DFT results

formula; system; theory; remark; result
α-quartz SiO₂; interstitial Li atom complexed with C on the O site, total magnetization (μB): 1 for q = +2, 2 for q = +1, metastable minimum for q = +2; r2SCAN; "one charge is never the lowest (negative U); it has rearranged away from the named sites; the pair isn't bound at some charges; one vibration describes it poorly; such values missed their lab check"; "1D effective phonon energy ħΩ, charge +2, +2/+1 CCD 25 meV; Huang–Rhys factor in charge state +1, starting from the geometry of charge state +2 24; 1D effective phonon energy ħΩ, charge +1, +2/+1 CCD 29 meV; free-to-bound emission linewidth at 0 K (electron capture in charge state +2) 0.52 eV"
a 6-atom Mg cluster on monolayer 1T-PtSe2; unreacted with the surface; PBEsol; "the same calculation in r2SCAN+rVV10 missed its lab check; a larger cell may hold a lower, longer shape; rests on an intact structure that is metastable against reacting with the surface; the flat form isn't level"; energy difference between heaped or upright and flat-lying structures (former minus latter) -0.27 eV